DFT results

Ti3CN2 [P-3m1] was studied in DFT-r2SCAN, where its density of states within about 0.4 eV of the Fermi level equals 0.362 states/eV per atom.
Within DFT-PBEsol, Sb substituting for Sn in gamma-SnF2 [P41212] (1 in 8) is found to have a net spin moment of the cell of 1 μB and a largest spin moment on one atom of 0.261 μB.
Within PET-OMat-S (machine-learned potential), Pb5S4Se [Immm] is found to have a shear modulus (Hill average) of 25.06 GPa, a Young's modulus (Hill average) of 64.28 GPa, a Poisson's ratio (Hill average) of 0.282, a longitudinal speed of sound in a polycrystal of 3.328 km/s, a transverse speed of sound in a polycrystal of 1.833 km/s and an elastic Debye temperature of 201.1 K.
Within DFT-PBEsol, the (11-20) surface of LiGaTe2 [R3m] (4.3 Å film) is found to have a surface energy of 0.19 J/m².
Within DFT (LDA), the point defect Co_Ru in marcasite-type ruthenium diphosphide [Pnnm] (dopant: Co, 25%) (remark: doubtful: the moment doesn't fit the electron count, so bands are partly filled on this k-mesh) is found to have a net spin moment of the cell of 0.718 μB and a largest spin moment on one atom of 0.424 μB.
Within DFT-r2SCAN, the point defect Ta_Ti in rutile titanium dioxide [P4_2/mnm] (substitution level 1/8) (remark: doubtful) is found to have a net spin moment of the cell of 0.382 μB and a largest spin moment on one atom of 0.048 μB.
The point defect V_Sc^{0} (site 2 of 2) in Sc3InN4 [Cmmm] (32-atom supercell) was studied in HSE03, where its theoretical gap between filled and empty levels equals 0.000 eV.
Within DFT-PBEsol, Zn2SeTe [P3m1] is found to have a volume of 25.1 Å³ per atom.